First-principles data

| Crystal | System | Functional | Remark | Result |
|---|---|---|---|---|
| [Ni(C$_{5}$H$_{7}$NO$_{4}$)(H$_{2}$O)$_{3}$] species in an aqueous medium | octahedral, triplet, ligand bound by 1 amine N and 2 carboxyl O; ligand, in any protonation state: L-glutamate | B3LYP-D4/C-PCM with 12 explicit outer waters | - | Ni–O(ligand carboxyl) bond distance (mean) 2.076 Å; mean nickel–amine nitrogen bond length 2.075 Å; mean Ni–O(H2O) bond length 2.129 Å; hydrogen-bond number N$_{HB}$ (donor: solute, acceptor: outer waters) 6; number of HOH···solute hydrogen bonds from the outer waters 8 |
| MoBr$_{4}$ adsorbed on the Mo (110) facet | - | rev-vdW-DF2 | this method missed its lab check; some starts fell apart, so it may be short-lived | adsorbate binding energy (negative = attractive) -6.38 eV; formation energy with Mo(s), HBr(g) and H$_{2}$(g) as reference states -7.20 eV |